Crystal  Case  Functional  Remark  ¹H a_iso [MHz]  Weakest principal hyperfine coupling to the hydrogen-1 nucleus [MHz]  ¹H HFCC (intermediate-magnitude principal component) [MHz]  A_max(¹H) (hyperfine principal value of largest magnitude) [MHz]
low-density a-InGaZnO4 model with ρ = 4.75 g·cm⁻³  H atom (neighbours In at 1.86 Å (which has 4 O), In at 2.02 Å (5 O); nearest O at 2.77 and 2.82 Å) at an O vacancy holding one H (charge 0; as H on metal; the missing O was bonded to 2 In and 1 Ga; nearest metals Ga at 1.8 Å, In at 2.2 Å, In at 2.4 Å, Ga at 3.3 Å and Zn at 3.3 Å)  r²SCAN  not checked against measurements; a learned potential made the glass; it may ionize in a larger cell; this form is never the stable one in HSE06  53.8  51.0  51.2  59.2
amorphous GaZnO_x (Ga/Zn = 5/1)  H atom (neighbours Ga at 1.59 Å (which has 3 O), Ga at 1.86 Å (3 O); nearest O at 2.35 and 2.47 Å) at an O vacancy holding one H (charge 0; as H on metal; the missing O was bonded to 3 Ga; nearest metals Ga at 1.8 Å, Ga at 1.9 Å, Ga at 2.3 Å, Ga at 2.9 Å and Ga at 3.3 Å)  LAK on r²SCAN geometries  not checked against measurements; a learned potential made the glass; this form is never the stable one in HSE06  -1.8  0.9  -2.9  -3.4
amorphous GaZnO_x (Ga/Zn = 1/1)  H atom (neighbours Zn at 1.76 Å (which has 4 O); nearest O at 2.22 and 2.44 Å) with the most spin in its sphere at interstitial H (charge 0; as H on metal; nearest metals Zn at 1.8 Å, Ga at 2.6 Å, Ga at 2.7 Å, Ga at 2.8 Å and Ga at 2.9 Å)  LAK on r²SCAN geometries  a learned potential made the glass; this form is never the stable one in HSE06  1082  1077  1083  1085